First-principles data

Q: What does BEEF-vdW give for AlHf2 (Amm2)?
A: The density of electronic states g(E) within roughly 0.4 eV on either side of the Fermi level is 0.687 states/eV per atom.

Task: estimate the PET-MAD-S 1.6 (machine-learned potential) result for CaGaPt2Ti (I-4m2) (remark: without LO-TO splitting).
Answer: ω_max(Γ) 267 cm^-1

Task: estimate the PBEsol+D3(BJ) result for β-tin (-2% biaxial strain in the (110) plane).
Answer: density of electronic states g(E) within roughly 0.2 eV on either side of the Fermi level 0.436 states/eV per atom, average vF 13.47 10⁵ m/s, orientationally averaged unscreened plasma frequency 9.522 eV, direction-averaged resistivity scaling figure of merit (ρ0λ) 7.988 10⁻¹⁶ Ω m², E(ε) − E(0) 7.925 meV atom⁻¹ and avg. in-plane stress (+ = tension) -2.388 GPa

Task: estimate the vdW-DF-C09 result for In3IrLa (I4mm).
Answer: atomic volume 24.0 Å^3/atom